formula, system, functional, remark, "lower-bound log₁₀ uptake-rate ratio, oxidised Cu/SiO2, at 150 °C", "lower-bound log₁₀ uptake-rate ratio, oxidised Cu/SiO2, at 250 °C", "lower-bound log₁₀ uptake-rate ratio, oxidised Cu/SiO2, at 350 °C", "upper estimate of the log10 relative uptake rate, surface-oxidized Cu versus SiO2, at 150 °C", "upper estimate of the log10 relative uptake rate, surface-oxidized Cu versus SiO2, at 250 °C", "upper estimate of the log10 relative uptake rate, surface-oxidized Cu versus SiO2, at 350 °C"
"Cu with native oxide, represented by Cu2O(100) bearing 5.6 bridging OH/nm², compared to a-SiO2 bearing 4.1 OH/nm²", "initial uptake of tricarbonyl(trimethylenemethane)ruthenium after the inhibitor trimethoxy(propyl)silane (100 Pa; a full layer wherever it stays), P_prec = 10 Pa", transition-state theory on rev-vdW-DF2//r2SCAN+rVV10 (no better than guessing on published processes), "this method missed its lab check on sticking probabilities; first steps on ideal surfaces, not a film's selectivity; one patch of a glass that a learned potential made; the limits are for a further step that takes 1 s or no time; the reference surface relaxed to a lower form; the slab has a lower form; this approach missed its lab check on selectivity; uptake on oxidised Cu may be too low", -7.6, -7.0, -5.8, -1.4, 1.2, 3.2